Simulation summary

- ordered Si₀.₅Ge₀.₃₇₅Sn₀.₁₂₅ (P3m1): r²SCAN density of states within about 0.4 eV of the Fermi level 0.087 states/eV per atom
- Si6C5Ge (P1): GGA-PBEsol density of states within about 0.4 eV of the Fermi level 0.085 states/eV per atom
- ordered NbWS₁.₅Se₂.₅ (P3m1), neutral missing S atom (site 3 of 3), supercell of 36 atoms: PBE+D3(BJ) (remark: doubtful) density of states within about 0.4 eV of the Fermi level 0.379 states/eV per atom
- lithium zinc antimonide (Pmmn), Ge incorporated on the Sb sublattice, doped with 25% germanium and biaxially strained by +0.5% in the (100) plane: optB88-vdW density of states within about 0.4 eV of the Fermi level 0.215 states/eV per atom
- YSc₃B₈ (P6/mmm), S incorporated on the B sublattice (site 1 of 2), 1 of 16 replaced: LAK density of states within about 0.4 eV of the Fermi level 0.253 states/eV per atom
- Pt₃CuAl₈ (Cmmm), Pb incorporated on the Al sublattice (next to 4 Pt), 1 of 16 replaced: GGA-PBE density of states within about 0.4 eV of the Fermi level 0.370 states/eV per atom
- titanium disulphide (P3̄m1), As incorporated on the S sublattice, 1 of 18 replaced: LDA density of states within about 0.4 eV of the Fermi level 0.302 states/eV per atom
- Ti3CN2 (C2/m), Hf substituting for Ti (site 1 of 2), 1 in 15: vdW-DF-C09 density of states within about 0.4 eV of the Fermi level 0.337 states/eV per atom